- tetragonal Sr2ZrSnO6 (space group #87), +1.5% biaxial strain in the (001) plane: PBEsol strain energy per atom 4.900 meV atom⁻¹, mean biaxial stress (tension positive) 4.065 GPa